Calculations on vanadium substituting for tellurium in Li₂ZrTeO₆ (R3) (1 in 4) with DFT-PBEsol yield a net spin moment of the cell of 0.999 μB and a largest spin moment on one atom of 0.182 μB.